Simulation summary

Substitutional indium on the gallium site complexed with substitutional beryllium on the gallium site in monoclinic Ga2O3 (charge 0, spin 1/2, on the Ga site with 4 O at a mean 1.84 Å and the Ga site with 6 O at a mean 2.00 Å, about C1 symmetry, nucleus: Ga with 6 O at 1.91 to 2.10 Å, 2.1 Å from the atom with the most spin) was studied in PBEsol on HSE06 geometries, where its quadrupole coupling eQVzz/h of ⁶⁹Ga equals 14.1 MHz and its net spin on the atom (in its Voronoi cell) equals -0.005 electrons.